Computed values

According to r2SCAN+rVV10, Y<sub>3</sub>Tl<sub>5</sub> (Cmcm, No. 63) has a ρ<sub>calc</sub> of 10.21 g/cm3, an E<sub>hull</sub> (compound itself excluded from the hull) of -18 meV/atom, a cohesive energy per atom of 3.55 eV/atom and a DOS at the Fermi level of 0.48 per eV per atom.
According to r²SCAN, Na<sub>4</sub>Nb<sub>3</sub>SbO<sub>12</sub> (R3c, No. 161) (remark: without LO-TO splitting) has an ω<sub>max</sub>(Γ) of 920 1/cm.
At the r2SCAN+rVV10 level, ZrTaTe<sub>6</sub> (Pm, No. 6) shows a charge-current spin polarization P<sub>j</sub> (majority spin positive) of 0.0 %, a √⟨v_F²⟩ of 8.81 10⁵ m/s, a ħω_p (minimum over directions) of 1.03 eV, a bulk resistivity times mean free path, ρ<sub>0λ</sub> of 29.1 10⁻¹⁶ Ω m², a best-axis resistivity scaling figure of merit ρ<sub>0</sub> × λ of 12.8 10⁻¹⁶ Ω m² and a product of bulk resistivity and mean free path along the least favourable axis of 177.9 10⁻¹⁶ Ω m².
At the r2SCAN+rVV10 level, Li5BaAu (P4/mmm) shows a ΔH<sub>f</sub> of -0.15 eV/atom.
At the r²SCAN level, MoTeO<sub>6</sub> (P-1, No. 2) shows a static k value of 22.5.
According to r2SCAN's bands fitted to HSE06's (with spin-orbit coupling), CsCuO<sub>2</sub> (Cmcm, No. 63) has a HSE06+SOC band gap of the bands used of 3.06 eV.
As measured, W2C (hexagonal) has a cohesive energy of 8.44 eV per atom (atomization energy from thermochemical data at 298 K). As measured, W2C (phase not stated) has a density of 17.15 g/cm³ (given as specific gravity). According to r²SCAN, epsilon-Fe2N-type W<sub>2</sub>C has a ρ<sub>calc</sub> of 16.86 g/cm3, an E<sub>hull</sub> (compound itself excluded from the hull) of 127 meV/atom, a cohesive energy per atom of 7.84 eV/atom and a DOS at the Fermi level of 0.54 per eV per atom.
At the r²SCAN level, Ba<sub>2</sub>Ni<sub>3</sub> (P-3m1, No. 164) (remark: the magnetic order is undecided) shows a largest site-resolved magnetic moment of 0.35 μ_B, a magnetisation μ<sub>0M</sub> of 0.04 T, an unsigned degree of spin polarisation at E<sub>F</sub> of 42 % and an energy gain of the FM state over the most stable alternative spin configuration of 0.0 meV per magnetic atom.
At the r²SCAN level, ThMn12-type TiBe<sub>12</sub> shows a ΔH<sub>f</sub> of -0.16 eV/atom.
At the HSE level, Sr<sub>2</sub>PbMoO<sub>6</sub> (Cmc2<sub>1</sub>, No. 36) shows a calculated minimum direct band gap of 2.74 eV.
According to r2SCAN, for the best-conducting or the mean polarisation, Li<sub>2</sub>NiSi (R-3m, No. 166) has a lowest plasmon energy for the most conductive or the average polarisation of 16.58 eV.
According to r²SCAN, Zn<sub>2</sub>MoO<sub>4</sub>(TeO<sub>3</sub>) (P2<sub>1</sub>, No. 4) has a calculated band gap E<sub>g</sub> of 3.82 eV.
At the r2SCAN+rVV10 level, ordered Sr<sub>0.5</sub>Ca<sub>0.5</sub>As (P-62m, No. 189) shows a static k value of 11.8.
At the Boltzmann equation in r2SCAN+rVV10 level, Cs<sub>3</sub>HoS<sub>3</sub> (C2/m, No. 12) (temperature: 300) shows a mean relative phonon linewidth at room temperature (dispersion-corrected r2SCAN) of 8.8 %.
According to r2SCAN, averaged at 300 K, InCrS<sub>3</sub> (R3c, No. 161) has a mean hole effective mass m<sub>h</sub>* of 2.18 m_e.
As measured, MgSiO3 (enstatite, orthorhombic, Pbca) has a density of 3.2 g/cm³. According to r²SCAN, high-temperature clinoenstatite (MgSiO3) (C2/c) has a ρ<sub>calc</sub> of 3.10 g/cm3, an E<sub>hull</sub> (compound itself excluded from the hull) of 7 meV/atom and a cohesive energy per atom of 6.04 eV/atom.
According to r²SCAN, Ti<sub>2</sub>NH (R-3m, No. 166) has a cell volume per atom of 9.4 Å3/atom.
At the r2SCAN+rVV10 level, CsHg<sub>2</sub>AsI<sub>2</sub> (P-4m2, No. 115) shows an electron DOS mass of 0.13 m_e, a lightest principal electron mass of 0.11 m_e, a m*<sub>e</sub> along the heaviest axis of 0.20 m_e, an energy of the next band above the CBM at the same k-point, relative to the CBM of 1.75 eV, a hole density-of-states effective mass of 2.77 m_e and a hole effective mass in the lightest direction of 0.85 m_e.
At the a learned potential, on a structure that the potential relaxed and DFT didn't level, Na<sub>2</sub>ZnSbCl (P6<sub>3</sub>/mmc, No. 194) shows a volume after relaxation with a machine-learning interatomic potential instead of DFT of 24.97 Å3/atom, a MLIP formation energy (MLIP-relaxed structure, no DFT relaxation) of -1.038 eV/atom and an energy relative to competing phases from a machine-learning potential, on a geometry optimized with the potential but not with DFT of 65 meV/atom.
At the r²SCAN level, Na<sub>2</sub>Ta<sub>2</sub>O<sub>5</sub>F<sub>2</sub> (Ima2, No. 46) shows a net magnetization of 0.00 μB per atom.
According to r²SCAN, CsNaTiO<sub>3</sub> (I4mm, No. 107) has a net magnetization of 0.00 μB per atom.
According to r²SCAN, BaHgO<sub>2</sub> (R-3m, No. 166) (remark: without LO-TO splitting) has an ω<sub>max</sub>(Γ) of 643 1/cm.
As measured, LaAlO3 (R-3c) has a band gap of 5.6 eV (perovskite). According to DD-r2SCANH with spin-orbit coupling, rhombohedral LaAlO3 (R-3c) has a calculated band gap E<sub>g</sub> of 6.24 eV.
In experiments on Nd2Ti2O7 (P21), the static permittivity is 36.5 ((110) layered perovskite, at microwave frequency). According to r²SCAN, layered perovskite Nd<sub>2</sub>Ti<sub>2</sub>O<sub>7</sub> has a static k value of 37.0.